Simulation summary

Within r²SCAN, MoO3 (P2/c, no. 13) is found to have a bulk modulus of 34 GPa.